Crystal, Space group, Theory, Mixing energy relative to Ta2O5 and Nb2O5 in the Pbam structure [meV/atom]
TaNbO5, Pmc21, MACE-MPA-0 (machine-learned potential), 0.258
ordered Ta0.5Nb1.5O5, Pm, DFT (PBE), 0.822